Simulation summary

BaMgLaRuO$_6$ (I-4), Sr atom occupying a Ba lattice site (Sr$_{\mathrm{Ba}}$), site fraction 1/4 | DFT (r2SCAN) (remark: not the ground state) | substitution energy E$_{sub}$: -0.30 eV
KNa$_2$YCl$_6$ (R3), neutral Na vacancy defect (Vac$_{\mathrm{Na}}$) (site 1 of 2), 30 atoms/cell | AM05 | M$_{tot}$ per cell: 0.994 Bohr magnetons | largest atomic spin magnetic moment: 0.225 Bohr magnetons
Fe$_4$PtNi (110) surface (Pmmm), t$_{film}$ = 6.2 Å | DFT-LDA (remark: doubtful: it includes the strain energy of another functional's geometry) | E$_{surf}$: 2.77 J m⁻²
Sc$_2$VO$_5$ (I-4), Sb atom occupying a vanadium lattice site (Sb$_{\mathrm{V}}$) (4-fold site), site fraction 1/5 | DFT (PBEsol) | substitution energy E$_{sub}$: 4.23 eV
In$_3$Ga$_3$P$_2$SbAs$_3$ (P1) | DFT (PBEsol) | calculated energy gap: 0.00 eV
V3Al (P4/mmm), Ta substituting for V (9-fold site), 16.7% Ta | DFT-LDA | density of states within about 0.4 eV of the Fermi energy: 0.804 states/eV per atom
Mg$_6$CuZn (100) surface (I4/mmm), t$_{film}$ = 8.8 Å | DFT (r2SCAN) | average nearest-neighbour interatomic distance: 2.816 Å | vertical distance between the film's topmost and bottommost nuclei: 6.942 Å | shortest nearest-neighbor distance: 2.606 Å
Rh$_2$MoO$_6$ (001) surface (P4$_2$/mnm), t$_{film}$ = 9.0 Å | HISS (remark: doubtful: it includes the strain energy of another functional's geometry) | E$_{surf}$: 1.73 J m⁻²
La$_2$IrPd (P4/mmm) | DFT (r2SCAN) | calculated energy gap: 0.00 eV
Rb$_2$CuAuCl$_2$Br$_4$ (I4/mmm), Te atom occupying a Br lattice site (Te$_{\mathrm{Br}}$), site fraction 1/12 | SOGGA | M$_{tot}$ per cell: 0.994 Bohr magnetons | largest atomic spin magnetic moment: 0.405 Bohr magnetons
SrRuGe$_3$ (100) surface (I4mm), t$_{film}$ = 8.9 Å | vdW-DF-cx | electron work function: 3.49 eV
Pb4SnTe5 (Immm) | DFT (PBEsol) (remark: doubtful) | CBM effective mass: 0.12 m_e